Simulation summary

Task: estimate the r²SCAN result for the (112̄0) face of hexagonal LaZnAsN (space group #186) (10.0 Å thin film).
Answer: nearest-neighbor distance averaged over all atoms 2.136 Å, slab thickness between the outermost nuclei 8.323 Å and minimum nearest-neighbour distance 1.872 Å

Q: What does MACE-MPA-0 (machine-learned potential) give for tetragonal FeCoPd₂As₂ (space group #115)?
A: The G_Hill is 37.25 GPa, the Young's modulus E in the Hill approximation is 104.1 GPa, the C11 is 251.0 GPa, the C12 is 141.6 GPa, the C13 is 124.5 GPa and the C33 is 240.5 GPa.